Q: What does DFT-r2SCAN give for tetragonal MgHgSi$_2$P$_4$ (I$\bar{4}$) (temperature: 900, carriers: holes, doping: 19)?
A: The μ$_h$ (AMSET, 900 K, second-best axis) is 7 cm² V⁻¹ s⁻¹, the Fröhlich scattering fraction for holes in the impurity-free crystal at 900 K is 87 %, the inverse hole lifetime due to polar phonons in the impurity-free crystal at 900 K is 173.7 per ps, the AMSET-calculated mobility at 900 K for a hole concentration of 10¹⁹ cm⁻³ is 6 cm² V⁻¹ s⁻¹, the AMSET electrical conductivity at 900 K for a hole concentration of 10¹⁹ cm⁻³ is 10 S/cm and the AMSET best-axis power factor S²σ at optimal hole doping at 900 K is 28.4 μW/(cm K²).

Q: What does Boltzmann equation in r²SCAN give for triclinic Sr$_2$CaLa$_2$Ti$_3$O$_{12}$ (P1)?
A: The fraction of the phonon thermal conductivity carried by interband tunneling at 300 K (r2SCAN BTE) is 48.72 %, the κ$_L$ anisotropy (max/min) at 300 K from the r²SCAN phonon BTE is 1.12, the smallest principal value of the lattice thermal conductivity tensor at 300 K from the Boltzmann transport equation with r²SCAN is 1.35 W/m·K, the mean phonon Γ/ω at 300 K (r2SCAN BTE) is 5.13 % and the average κ$_L$ (r2SCAN, 300 K) is 1.44 W/m·K.

Q: What does DFT-r2SCAN give for cubic HfTaRe$_2$ (Fm$\bar{3}$m)?
A: The magnetic moment per atom is 0.0 Bohr magnetons per atom.

Task: estimate the DFT-r2SCAN result for Cu2FeSiS4 (Pmn21).
Answer: density ρ 3.94 g/cm³, energy relative to the most stable decomposition products -8 meV per atom and cohesion energy 4.19 eV/atom
In the lab, it shows a density of 3.85 g/cm³ (orthorhombic, calculated from X-ray cell).

Task: estimate the DFT-r2SCAN result for orthorhombic barium yttrium oxide (Pnma).
Answer: formation energy -3.6 eV/atom

Task: estimate the r²SCAN+U with independent particles and r²SCAN+U's gap, where absorption reaches 1 per μm result for monoclinic La$_2$FeGaO$_6$ (P2$_1$/c) (gap: own, wavelength: 413, thickness: 200) (remark: 0.49 eV above the gap).
Answer: photon energy at which the absorption coefficient reaches 1 μm⁻¹ 2.90 eV

Q: What does Boltzmann equation in the hybrid HSE06 give for trigonal LaBiMn$_4$O$_{12}$ (P$\bar{3}$1m) (temperature: 300) (remark: without scattering by spins)?
A: The average lattice thermal conductivity at 300 K from the Boltzmann transport equation (HSE06) is 9.03 W/m·K, the smallest eigenvalue of κ$_{lat}$ (HSE06, phonon BTE, T = 300 K) is 5.08 W/m·K and the max-to-min anisotropy ratio of the phonon thermal conductivity at 300 K from HSE06 BTE calculations is 2.17.

Task: estimate the DFT-r2SCAN result for Sr2Pd3In (R-3m).
Answer: magnetic moment per atom 0.0 Bohr magnetons per atom

Task: estimate the DFT-r2SCAN result for the (11-2) surface of Ag3VO4 (C2/c).
Answer: surface energy 0.5 J/m2

Q: What does r²SCAN with the coupling to phonons give for orthorhombic Er$_2$NiS (Cmcm)?
A: The Sommerfeld constant from r2SCAN with any spin-orbit coupling correction included is 8.70 mJ/(mol K²).

Task: estimate the DFT-r2SCAN result for LiZn3Ga (P21/m).
Answer: formation energy -0.1 eV/atom

Q: What does DFT-r2SCAN give for Zr4Os (I4/m)?
A: The cell volume per atom is 21 Å³ per atom.